- Au₄LiPd₂ (Immm, orthorhombic): r²SCAN transverse acoustic velocity vT in polycrystalline form 1.502 km/s, Debye temperature (elastic) 200.1 K
- NaAg3ZrSeS3 (R3m): MACE-MPA-0 (machine-learned potential) transverse acoustic velocity vT in polycrystalline form 1.724 km/s, Debye temperature (elastic) 192.4 K
- ordered TaSi₁.₅Ge₀.₅ (Amm2, orthorhombic): PET-OMat-S (machine-learned potential) transverse acoustic velocity vT in polycrystalline form 3.451 km/s, Debye temperature (elastic) 459.3 K
- MgPt₂AlGa (Fmm2, orthorhombic): PET-MAD-S 1.6 (machine-learned potential) transverse acoustic velocity vT in polycrystalline form 1.855 km/s, Debye temperature (elastic) 243.2 K
- Ca₄LaY₃Ir₄Zn₄ (C2, monoclinic): SevenNet-l3i5 (machine-learned potential) transverse acoustic velocity vT in polycrystalline form 1.728 km/s, Debye temperature (elastic) 201.2 K
- Na₃LiBe₄Sb₄ (I4mm, tetragonal): PET-OMAD-S (machine-learned potential) transverse acoustic velocity vT in polycrystalline form 2.068 km/s, Debye temperature (elastic) 250.2 K
- Mg2Y2Pd8SnPb3 (Cm): SevenNet-0 (machine-learned potential) transverse acoustic velocity vT in polycrystalline form 1.082 km/s, Debye temperature (elastic) 136.4 K
- MnFePtNi₃ (P4mm, tetragonal): PBEsol transverse acoustic velocity vT in polycrystalline form 2.603 km/s, Debye temperature (elastic) 380.9 K
- Ba₃Rh₃CuIr₂Sn₆ (F222, orthorhombic): PET-MAD-S 1.6 (machine-learned potential) transverse acoustic velocity vT in polycrystalline form 1.577 km/s, Debye temperature (elastic) 182.4 K
- Lu₃ScH₄O₄Se₄ (Cm, monoclinic): MACE-MPA-0+D3(BJ) (machine-learned potential) transverse acoustic velocity vT in polycrystalline form 2.102 km/s, Debye temperature (elastic) 284.0 K
- KBaMo₆Te₆ (P-6, hexagonal): PET-OMat-S (machine-learned potential) transverse acoustic velocity vT in polycrystalline form 1.723 km/s, Debye temperature (elastic) 189.7 K
- Mg₄CdHgZn₂Se₈ (Pm, monoclinic): MACE-MPA-0 (machine-learned potential) transverse acoustic velocity vT in polycrystalline form 1.966 km/s, Debye temperature (elastic) 218.5 K
- MgSc₂In (Pmmm, orthorhombic): PBEsol transverse acoustic velocity vT in polycrystalline form 2.988 km/s, Debye temperature (elastic) 352.2 K
- Ni6Fe4CoPt (P1): MACE-MPA-0 (machine-learned potential) transverse acoustic velocity vT in polycrystalline form 2.839 km/s, Debye temperature (elastic) 415.7 K
- Fe₃Ga₂ (R-3m, rhombohedral): PBEsol transverse acoustic velocity vT in polycrystalline form 1.949 km/s, Debye temperature (elastic) 279.6 K
- GaAl₂In₂BP₆ (Cm, monoclinic): PET-MAD-S 1.6+D3(BJ) (machine-learned potential) transverse acoustic velocity vT in polycrystalline form 3.524 km/s, Debye temperature (elastic) 429.2 K